InGa5N5As (P3m1); rev-vdW-DF2; calculated bandgap energy 0.00 eV